First-principles data

When the reaction O-H* + ReF6 → O-ReF5* + HF (first ligand exchange) on α-cristobalite SiO2(101) with 4.9 single silanols per nm² (1.63 nm² cell) is calculated with r2SCAN+rVV10, the R(H-F) in the transition-state geometry, new bond is 1.76 Å, the R(Re-O) in the transition-state geometry, new bond is 1.98 Å, the transition-state interatomic distance of the O–H bond broken in the reaction is 0.99 Å, the transition-state interatomic distance of the Re–F bond broken in the reaction is 1.96 Å and the lower bound on the TS imaginary frequency is 390 cm^-1.

When F at a vacancy trap on the Zr sublattice of cubic CZr (space group Fm3̄m) (F in a Zr vacancy surrounded by 5 Zr and 2 C, C host atoms displaced from ideal sites, vacancy creation included, F supplied by HF decomposition to H₂, removed Zr to pure Zr) is calculated with PBEsol on rescaled r2SCAN geometries (remark: not checked against measurements), the solution energy without ZPE correction is 5.62 eV and the energy of solution corrected for zero-point vibrations using r2SCAN frequencies is 5.56 eV.

We ran ωB97M-V/C-PCM//B3LYP-D4 on wet-chemical Si-H bond oxidation by aqueous PAA (peracetic acid) in a SiH(SiH₃)(OH)-H cluster representing silicon (+3 explicit H2O, 1 M etchant, 1-step oxidation, alternative to the lowest route found) (remark: this method missed its lab check; probably too high, as this functional overestimates saddles with a long O-O bond) and found that its activation free energy at 25 °C (largest rise from the reactants or any earlier minimum) is 135.8 kJ mol⁻¹.

We ran transition-state theory with Eckart tunneling on CCSD(T)//ωB97X-D3(BJ) on the gas-phase ligand exchange ZrHF3 + SiH4 → ZrH2F2 + SiH3F (remark: not checked against measurements; its basis overbinds saddles with such heavy atoms, so the barrier is probably too low) and found that its log₁₀ of the second-order rate constant (cm³ molecule⁻¹ s⁻¹) in the infinite-pressure limit at 100 °C is -27.2, its log₁₀ of the second-order rate constant (cm³ molecule⁻¹ s⁻¹) in the infinite-pressure limit at 200 °C is -24.3, its log₁₀ of the second-order rate constant (cm³ molecule⁻¹ s⁻¹) in the infinite-pressure limit at 300 °C is -22.3 and its log₁₀ of the second-order rate constant (cm³ molecule⁻¹ s⁻¹) in the infinite-pressure limit at 400 °C is -21.0.